Simulation summary

Within PET-OMAD-S+D3(BJ) (machine-learned potential), ordered Hf0.4Zr0.6S2 (C2/m) is found to have a bulk modulus of 49 GPa. SnPbZrTiO6 (R3m) was studied in revPBE+U, where its bulk modulus equals 99 GPa.